Computed values

Formula; Symmetry; Theory; Theoretical bandgap energy [eV]
OsAsTe; P21/c; hybrid DFT (HSE06); 0.96